Within GFN1-xTB (tight binding), Ga4As3Sb (space group Cm) (+1% biaxial strain in the (001) plane) is found to have a cell volume per atom of 25.6 A^3/atom. Within PBEsol, Ag5CuSn2 (space group Pmm2) is found to have a cell volume per atom of 17.5 A^3/atom.